DFT results

We ran PET-OMat-S (machine-learned potential) on ordered Ga0.5Al0.5As0.5Sb0.5 (R3m) (-2% [0001] uniaxial strain) (remark: without LO-TO splitting) and found that its top zone-centre optical mode is 315 cm^-1.
When L12 NiPt3 (Pm-3m) is calculated with DFT (PBE) (remark: not the ground state; without LO-TO splitting), the top zone-centre optical mode is 199 cm^-1.